First-principles data

Formula; Symmetry; Case; Functional; Remark; Result
Cu2Al4AsPSe4; No. 21; -; GGA-PBEsol; doubtful: it relaxed to a cell whose proportions differ from the given one's by over 8%; ΔE_f -0.6 eV/atom
In2Al6As3Sb5; No. 160; neutral V_Sb (site 4 of 5), 48-atom cell; SOGGA; -; calculated energy of the lowest unoccupied state relative to the highest occupied state 0.000 eV
CaMgCu; P-62m; (10-10) surface, 19.5 Å film; r²SCAN; doubtful; D(E) averaged from about 0.2 eV below to about 0.2 eV above E_F 0.550 states/eV per atom
InGeS3; -; Zn_In in a sheet, 1 in 8; r²SCAN+D3(BJ)-ATM; -; ΔE_sub 1.5 eV